rev-vdW-DF2 predicts that atomic Ni adsorbed on Ni-terminated δ-Ni2Si(100) (axes b < a < c) precovered with 5.7 CO per nm² (1.05 nm² cell) has a net Bader charge on the adsorbate of 0.05 e, a work function change on adsorption of 0.06 eV and a highest harmonic wavenumber of the adsorbate of 252 cm-1.

rev-vdW-DF2 predicts that Mo((CH3)3CN)2(N(CH3)2)2 adsorbed on Mo(321) precovered with 3.0 N(CH3)2 per nm² (1.67 nm² cell) (remark: the program warned about an electronic state; an adsorbed state may be short-lived) has a net Bader charge on the adsorbate of 0.00 e, a work function change on adsorption of -0.09 eV and a highest harmonic wavenumber of the adsorbate of 3033 cm-1.

rev-vdW-DF2 predicts that MoO$_{2}$Br$_{2}$ on Si-terminated Mo$_{3}$Si(110) with 20.7 preadsorbed Si atoms per nm² (1.35 nm² cell) (remark: the surface itself rearranges; the layer rearranges into a lower form than its reference; an adsorbed state may be short-lived; the layer is metastable) has a net Bader charge on the adsorbate of -2.22 e and a highest harmonic wavenumber of the adsorbate of 680 cm-1.

rev-vdW-DF2 gives SiH$_{2}$CH$_{3}$ adsorbed on the (010) surface of NiSi with mixed Ni/Si termination (lattice parameters b < a < c) (remark: a bond is so stretched that an adsorbate may be little more than its pieces; some starts fell apart, so it may be short-lived) a net Bader charge on the adsorbate of -0.32 e, a work function change on adsorption (one adsorbate per 1.16 nm²) of -0.54 eV and a highest harmonic wavenumber of the adsorbate of 3036 cm-1.

rev-vdW-DF2 predicts that CH$_{3}$C(CH)N on the θ-CuAl$_{2}$(101) surface terminated by Al and Cu (remark: the surface itself rearranges) has a net Bader charge on the adsorbate of -2.33 e, a work function change on adsorption (one adsorbate per 1.41 nm²) of -0.36 eV and a highest harmonic wavenumber of the adsorbate of 3032 cm-1.

rev-vdW-DF2 gives (CH$_{3}$)$_{3}$CNH$_{2}$ on PF$_{3}$-precovered Ir(111) (2.9 PF$_{3}$/nm²) (1.03 nm² cell) a net Bader charge on the adsorbate of 0.26 e, a work function change on adsorption of -0.91 eV and a highest harmonic wavenumber of the adsorbate of 3325 cm-1.

rev-vdW-DF2 gives CCC adsorbed on Al/Cu-terminated η2-CuAl(001) (axes b < c < a) a net Bader charge on the adsorbate of -2.70 e, a work function change on adsorption (one adsorbate per 1.23 nm²) of 0.26 eV and a highest harmonic wavenumber of the adsorbate of 1586 cm-1.

rev-vdW-DF2 gives CH$_{3}$ adsorbed on (112)-oriented, Si-terminated tetragonal WSi$_{2}$ after prior adsorption of 16.9 F atoms/nm² (1.24 nm² cell) (remark: the surface itself rearranges; the layer has a lower arrangement that the search missed; may include a further rebuilding of the surface) a net Bader charge on the adsorbate of -0.56 e, a work function change on adsorption of -0.49 eV and a highest harmonic wavenumber of the adsorbate of 3057 cm-1.

r2SCAN+rVV10 predicts that GaMe3 adsorbed on fluorinated monoclinic ZrO2(001), with 7.5 bridging F per nm² (coverage 0.93 per nm², intact) has a net Bader charge on the adsorbate of 0.07 e and a vacuum level shift on adsorption of -0.01 eV.

r2SCAN+rVV10 gives MoCl5 adsorbed on Si(100)-(2×1), with one F on each dimer atom (coverage 0.85 per nm², intact) (remark: at best metastable, as a reacted form is lower in r2SCAN+rVV10) a net Bader charge on the adsorbate of 0.02 e, a vacuum level shift on adsorption of -0.48 eV and a magnitude of the adsorbate's Hirshfeld spin moment of 1.00 μB.

r2SCAN+rVV10 gives N2O adsorbed on fluorinated bixbyite In2O3(111), with 3.4 bridging F per nm² (coverage 0.56 per nm², intact) a net Bader charge on the adsorbate of 0.01 e and a vacuum level shift on adsorption of -0.15 eV.

rev-vdW-DF2 gives I adatom on Si-terminated NiSi$_{2}$(111) at an I precoverage of 6.9 nm⁻² (1.15 nm² cell) a net Bader charge on the adsorbate of -0.38 e, a work function change on adsorption of -0.07 eV and a highest harmonic wavenumber of the adsorbate of 128 cm-1.

r2SCAN+rVV10 predicts that pyridine adsorbed on fluorinated α-Al2O3(0001), with 5.1 terminal F and 5.1 bridging F per nm² (coverage 0.73 per nm², intact) (remark: a bond of the surface opens) has a net Bader charge on the adsorbate of 0.08 e and a vacuum level shift on adsorption of -1.61 eV.

rev-vdW-DF2 gives HCOO adsorbed on Ru(0001) precovered with 3.1 Me-amd per nm² (1.59 nm² cell, Me-amd: N,N'-dimethylacetamidinate) a net Bader charge on the adsorbate of -0.67 e, a work function change on adsorption of 0.02 eV and a highest harmonic wavenumber of the adsorbate of 2844 cm-1.

rev-vdW-DF2 gives TiI4 adsorbed on Si-terminated C54-TiSi2(111) precovered with 5.9 I per nm² (1.36 nm² cell) (remark: the layer has a lower arrangement that the search missed) a net Bader charge on the adsorbate of -0.02 e, a work function change on adsorption of 0.01 eV and a highest harmonic wavenumber of the adsorbate of 321 cm-1.

rev-vdW-DF2 gives Ni(C2H5)Cl adsorbed on Al-terminated NiAl(100) a net Bader charge on the adsorbate of -2.46 e, a work function change on adsorption (one adsorbate per 1.0 nm²) of 0.06 eV and a highest harmonic wavenumber of the adsorbate of 2999 cm-1.

rev-vdW-DF2 predicts that Al(CH$_{3}$)$_{3}$ adsorbed on the Al-terminated Al$_{3}$Ti(110) surface pre-covered by 6.4 I nm⁻² (1.4 nm² cell) (remark: the layer has a lower arrangement that the search missed) has a net Bader charge on the adsorbate of -0.04 e, a work function change on adsorption of 0.24 eV and a highest harmonic wavenumber of the adsorbate of 3000 cm-1.

r2SCAN+rVV10 gives SiHCl$_{3}$ on θ-TaN(0001) with a full NH layer in place of the next N layer (coverage 1.12 per nm², intact) (remark: an idealized termination) a net Bader charge on the adsorbate of -0.01 e and a work function change on adsorption of -0.28 eV.

rev-vdW-DF2 gives RuCl4 on Al-terminated RuAl(100) with 14.9 preadsorbed Al atoms per nm² (1.07 nm² cell) (remark: an adsorbed state may be short-lived; the layer is metastable) a net Bader charge on the adsorbate of -2.99 e, a work function change on adsorption of 0.43 eV and a highest harmonic wavenumber of the adsorbate of 295 cm-1.

r2SCAN+rVV10 predicts that Si$_{2}$Cl$_{6}$ on the bare In$_{0.5}$Ga$_{0.5}$As(110) surface (coverage 0.69 per nm², intact) (remark: the alloy is an ordered stand-in; at best metastable, as a reacted form is lower in r2SCAN+rVV10) has a net Bader charge on the adsorbate of -0.40 e and a vacuum level shift on adsorption of 0.26 eV.

rev-vdW-DF2 gives single Cl atom on RuSi (CsCl type) (110) terminated by both Ru and Si, with 13.4 preadsorbed O per nm² (0.97 nm² cell) (remark: the surface itself rearranges; the layer rearranges into a higher form than its reference, and a lower one may exist; an adsorbed state may be short-lived; the layer has a lower arrangement that the search missed; may include a further rebuilding of the surface) a net Bader charge on the adsorbate of -0.72 e, a work function change on adsorption of 0.03 eV and a highest harmonic wavenumber of the adsorbate of 382 cm-1.

rev-vdW-DF2 predicts that NH$_{3}$ on O-precovered Rh(111) (11.9 O/nm²) (1.01 nm² cell) has a net Bader charge on the adsorbate of 0.27 e, a work function change on adsorption of -0.97 eV and a highest harmonic wavenumber of the adsorbate of 3405 cm-1.

r2SCAN+rVV10 predicts that SiF$_{4}$ on defective single-layer MoS$_{2}$ (unsupported), with 1 in 16 S sites of the top S layer vacant (coverage 0.72 per nm², intact) has a net Bader charge on the adsorbate of -0.03 e and a vacuum level shift on adsorption of 0.01 eV.

rev-vdW-DF2 predicts that Al(CH$_{3}$)$_{3}$ adsorbed on the CH$_{3}$-precovered (6.6 nm⁻²), Al/Co-terminated CoAl(110) surface (0.91 nm² cell) has a net Bader charge on the adsorbate of -0.01 e, a work function change on adsorption of 0.48 eV and a highest harmonic wavenumber of the adsorbate of 2989 cm-1.

r2SCAN+rVV10 gives EtOH adsorbed on hydroxylated MgO(111), with 13.1 bridging OH per nm² (coverage 1.09 per nm², intact) a net Bader charge on the adsorbate of -0.04 e and a vacuum level shift on adsorption of 0.58 eV.

rev-vdW-DF2 gives CH3 adsorbed on Si-terminated MnP-type RhSi(011) (axes b < a < c) precovered with 8.8 CH3 per nm² (1.58 nm² cell) (remark: the layer rearranges into a lower form than its reference; the search may have missed a lower arrangement of the layer) a net Bader charge on the adsorbate of -0.20 e, a work function change on adsorption of -0.04 eV and a highest harmonic wavenumber of the adsorbate of 3142 cm-1.

rev-vdW-DF2 gives Hf(N(CH3)2)3(NH3)Cp adsorbed on Hf/N-terminated HfN(100) (remark: some starts fell apart, so it may be short-lived) a net Bader charge on the adsorbate of -0.74 e, a work function change on adsorption (one adsorbate per 1.54 nm²) of 0.32 eV and a highest harmonic wavenumber of the adsorbate of 3447 cm-1.

rev-vdW-DF2 gives SiH$_{3}$ on Co/Si-terminated CoSi(100) + 1.3 iPr-amd/nm² precoverage (1.56 nm² cell, iPr-amd: N,N'-diisopropylacetamidinate) a net Bader charge on the adsorbate of -0.02 e, a work function change on adsorption of 0.04 eV and a highest harmonic wavenumber of the adsorbate of 2044 cm-1.

r2SCAN+rVV10 gives CH$_{4}$ adsorbed on a diamond (111) slab with each outermost C capped by one H (coverage 1.14 per nm², intact) a net Bader charge on the adsorbate of -0.01 e and a vacuum level shift on adsorption of -0.03 eV.

rev-vdW-DF2 gives adsorbed SiIN(CH$_{3}$)$_{2}$ on Si/Ti-terminated Ti$_{5}$Si$_{3}$(0001) (remark: the program warned about an electronic state) a net Bader charge on the adsorbate of -0.87 e, a work function change on adsorption (one adsorbate per 1.44 nm²) of -0.21 eV and a highest harmonic wavenumber of the adsorbate of 3037 cm-1.